First-principles data

Ti2VSn (P4/mmm) was studied in r²SCAN+rVV10, where its density of states within about 0.2 eV of the Fermi level equals 0.741 states/eV per atom and its mean Fermi velocity equals 3.247 10⁵ m/s.